DFT results

Formula, Symmetry, Method, Remark, Energy of mixing from Ba3HfZr2O9 and Ba3HfTi2O9 in the P-3m1 structure [meV/atom]
Ba3HfZrTiO9, P3m1, HSE06 hybrid DFT, doubtful: it includes the strain energy of another functional's geometry, -0.017